Q: What does DFT-r2SCAN give for Ca<sub>6</sub>ZrSe<sub>8</sub> (#225) (at 2 GPa)?
A: The calculated smallest direct gap is 1.957 eV.

Q: What does DFT-HSE06 give for CsPbAlCl<sub>6</sub> (#149)?
A: The calculated smallest direct gap is 5.180 eV.

Q: What does TASK give for ordered MgS<sub>0.5</sub>Se<sub>0.5</sub> (#115) (+1.5% biaxial strain in the (100) plane, other dimensions held)?
A: The calculated smallest direct gap is 4.932 eV.

Q: What does r2SCAN+D3(BJ) give for AlAsSiSe (P3m1) (-1% uniaxial strain along [11-20])?
A: The calculated smallest direct gap is 2.078 eV.

Q: What does LAK give for aluminum tantalate (AlTaO<sub>4</sub>) (#13)?
A: The calculated smallest direct gap is 4.686 eV.

Q: What does DSH+SOC give for Cs3KLi2P2 (Pm)?
A: The calculated smallest direct gap is 2.107 eV.

Task: estimate the DFT-HSE06 result for BeCdZn<sub>2</sub>O<sub>4</sub> (#160).
Answer: calculated smallest direct gap 1.908 eV

Task: estimate the DFT-r2SCAN result for ZnCdSn<sub>2</sub>P<sub>3</sub>As (#1) (+1% biaxial strain in the (001) plane).
Answer: calculated smallest direct gap 0.674 eV